Computed values

- TiPt8 [I4/mmm]: PBEsol + Boltzmann transport (remark: the same calculation in r2SCAN missed its lab check) phonon-limited resistivity at 295 K (along a) 11.2 μΩ cm, phonon-limited resistivity at 295 K (along c) 9.90 μΩ cm, phonon-limited resistivity at 295 K (averaged over directions) 10.7 μΩ cm
- MgPd5P [P4/mmm]: r2SCAN + Boltzmann transport (remark: this method missed its lab check) phonon-limited resistivity at 295 K (along a) 12.6 μΩ cm, phonon-limited resistivity at 295 K (along c) 8.64 μΩ cm, phonon-limited resistivity at 295 K (averaged over directions) 10.9 μΩ cm
- PtAg3 [Pm-3m]: r2SCAN + Boltzmann transport with electron-phonon scattering (remark: this method missed its lab check) phonon-limited resistivity at 295 K 2.58 μΩ cm, electron mean free path at 295 K, as ρλ over the phonon-limited resistivity 40.7 nm
- auricupride (Cu3Au): r2SCAN+SOC + Boltzmann transport (remark: the same calculation in r2SCAN missed its lab check) phonon-limited resistivity at 295 K 3.51 μΩ cm, phonon-limited resistivity at 373 K 4.49 μΩ cm, phonon-limited resistivity at 673 K 8.12 μΩ cm